Calculated properties

1. B3 In1 O6 (space group Ibam): HSE06 calculated smallest valence-to-conduction band separation at the same k-point 4.71 eV, calculated band gap including spin-orbit coupling 4.29 eV
2. BaAgGa2Si (space group Imm2): r2SCAN electron occupation of the 5p subshell per barium atom 5.9, mean energy of the filled barium 5p states measured from the Fermi level -13.44 eV, electron occupation of the 4d subshell per silver atom 9.8, mean energy of the filled silver 4d states measured from the Fermi level -5.15 eV, electron occupation of the 4s subshell per gallium atom 1.2, mean energy of the filled gallium 4s states measured from the Fermi level -6.46 eV